As measured, bulk Lu2O3 (Ia-3) has a band gap of 5.5 eV.
Q: What does r2SCAN+D3(BJ)-ATM give for the (100) surface of monoclinic lutetium sesquioxide (4.5 Å slab)?
A: The theoretical smallest direct gap is 3.235 eV.

Q: What does HSE06 give for the (100) surface of CoAl3 (space group P42/mnm) (15.5 Å film)?
A: The work function is 4.38 eV.

Q: What does LDA give for the (11-20) surface of ordered In0.5Al1.5NAs (space group No. 156) (5.5 Å slab)?
A: The theoretical band gap is 0.49 eV.

Task: estimate the HSE06 result for B substituting for Si (site 3 of 4) in Ge5Si2 (space group Cm) (1 in 12).
Answer: theoretical widest gap near the Fermi level 0.862 eV and theoretical gap between filled and empty levels 0.000 eV

Q: What does HSE06 give for As substituting for N (site 1 of 8) in In2Ga3Al3N8 (space group R3m) (12.5% As)?
A: The theoretical gap between filled and empty levels is 0.000 eV.

Task: estimate the BEEF-vdW result for the (010) surface of NiWO4 (nickel tungsten oxide) (space group No. 14) (4.7 Å slab) (remark: doubtful: it includes the strain energy of another functional's geometry).
Answer: surface energy 0.47 J/m²

Task: estimate the MS-B86bl result for a two-dimensional (2D) nanosheet of TaNbCSe2 (space group No. 156) (thickness of 3 layers).
Answer: density of states within about 0.2 eV of the Fermi level 0.221 states/eV per atom

Q: What does HSE06 give for Mn substituting for Ir in Ca5Ir3O12 (space group No. 189) (1 in every 6 substituted)?
A: The spin polarisation near the Fermi level is 78.84 %, the net spin moment of the cell is 2 μB and the largest spin moment on one atom is 2.849 μB.